Computed values

Formula & Case & Method & Remark & Initial length of the Zn–O bond to the surface [Å] & Mean Zn-Cl bond length between it and the substrate before the kick [Å] & d_Zn–Cl (intragroup, before kick) [Å] & net Bader (AIM) charge on the group in the pre-recoil state [e] & Bader charge on the kicked Zn atom before the kick [e] & Mean partial charge from Bader analysis on the chlorine attached to it before momentum transfer [e] \\
\hline
initially bare amorphous InGaZnO4, then modified (added HCl: 6.0 per nm²) & recoil ejection of ZnCl from the surface, kick along the outward normal to the group ZnCl as a whole, which has 1 Zn-O and 2 Zn-Cl bonds to the surface and whose Zn lies 1.76 Å below the highest atom, 1.16 nm² cell at 0 K & r²SCAN & a learned potential made the glass & 1.97 & 2.33 & 2.24 & 0.55 & 1.19 & -0.61 \\